DFT results

optB86b-vdW on r²SCAN geometries gives dissolved Nb in Al3Sc in Pm-3m (rich limits set by the pure elements or spontaneous vacancies, ignoring other compounds) (remark: the same calculation in r2SCAN missed its lab check; this route is in doubt) an activation energy for Al-vacancy-mediated diffusion at equilibrium under Al-rich conditions, referenced to the most stable site of 4.79 eV and an activation energy for Al-vacancy-mediated diffusion at equilibrium under Sc-rich conditions, referenced to the most stable site of 2.00 eV.
r²SCAN predicts that Ru in solid solution in tetragonal TiAl₃ in I4/mmm, tetragonal (rich conditions defined by equilibrium with the elemental solids or by vacancy formation energies falling to zero, other intermetallic or compound phases disregarded) (remark: this method missed its lab check; this route is in doubt) has an activation energy for Al-vacancy-mediated diffusion at equilibrium under Ti-rich conditions, referenced to the most stable site of 2.83 eV and an activation energy for Al-vacancy-mediated diffusion at equilibrium under Al-rich conditions, referenced to the most stable site of 5.44 eV.
RPBE on r²SCAN geometries gives Zr in solid solution in tetragonal CuAl₂ in I4/mcm, tetragonal (rich conditions defined by equilibrium with the elemental solids or by vacancy formation energies falling to zero, other intermetallic or compound phases disregarded) (remark: the same calculation in r2SCAN missed its lab check; this route is in doubt) an activation energy for Al-vacancy-mediated diffusion at equilibrium under Cu-rich conditions, referenced to the most stable site of 1.77 eV and an activation energy for Al-vacancy-mediated diffusion at equilibrium under Al-rich conditions, referenced to the most stable site of 2.00 eV.
PBEsol on r²SCAN geometries gives Au in solid solution in cubic NiAl in Pm3̄m, cubic (rich conditions defined by equilibrium with the elemental solids or by vacancy formation energies falling to zero, other intermetallic or compound phases disregarded) (remark: the same calculation in r2SCAN missed its lab check) an activation energy for Al-vacancy-mediated diffusion at equilibrium under Ni-rich conditions, referenced to the most stable site of 3.23 eV and an activation energy for Al-vacancy-mediated diffusion at equilibrium under Al-rich conditions, referenced to the most stable site of 5.48 eV.